We ran r2SCAN+rVV10 on the reaction O-Sc(C5H5)2* + O3 → O-Sc(C5H5)(C5H5O3)* (oxidant's insertion; following O-H* + ScCp3 → O-Sc(C5H5)2* + CpH; the grafted Sc is bonded to one O and one OH of the surface) on α-cristobalite SiO2(101) with 4.9 single silanols per nm² (1.63 nm² cell) and found that its distance between C and O at the transition state, the shorter of two bonds the reaction forms is 1.71 Å, its distance between C and O at the transition state, the longer of two bonds the reaction forms is 2.66 Å and its lower bound on ν‡ (imaginary mode, absolute value) is 232 cm-1.